First-principles data

Within HSE06, Sn2OF2 (space group C2/m) is found to have a calculated electronic band gap of 3.53 eV.

Hg₂TaNbH₂S₄ (space group P6̄m2, No. 187) was studied in r2SCAN+rVV10, where its calculated electronic band gap equals 0.35 eV.

Within DD-r2SCANH with spin-orbit coupling, NaTlSe (space group P3m1, No. 156) is found to have a calculated electronic band gap of 1.92 eV.

Within optB86b-vdW, Sr2N (space group P-3m1) is found to have a calculated electronic band gap of 0.00 eV.

Within DD-r2SCANH with spin-orbit coupling, YHfOF5 (space group Pmc21) is found to have a calculated electronic band gap of 8.46 eV.

TlYTe₄ (space group I4/mcm, No. 140) was studied in HSE06, where its calculated electronic band gap equals 0.54 eV.

Within HSE06, HgCdSb₂ (space group P2₁2₁2₁, No. 19) is found to have a calculated electronic band gap of 0.26 eV.

V₃Mo₇Se₁₈ (space group R3̄m, No. 166) was studied in HSE06, where its calculated electronic band gap equals 0.94 eV.